Simulation summary

Cr3Ni12Zn (P4/mmm) by DFT (LDA) (remark: doubtful: it includes the strain energy of another functional's geometry) => ΔEf -0.04 eV/atom
RuPdF6 (No. 148) by r2SCAN+rVV10 (remark: doubtful: the run may have ended in a false, metastable or unconverged electronic or spin state) => near-Fermi-level density of states (DOS, window half-width ≈ 0.4 eV) 0.365 states/eV per atom
ZrY2O5 (No. 15), chlorine-on-oxygen substitution (site 3 of 3), substituted fraction x = 1/20 by MACE-MPA-0 (machine-learned potential) => substitutional energy 2.78 eV
Ti2ZrBa3O9 (No. 38), neutral zirconium self-interstitial, 30-atom supercell, referenced to the pure elements by DFT (r2SCAN) => defect formation enthalpy ΔHf 6.41 eV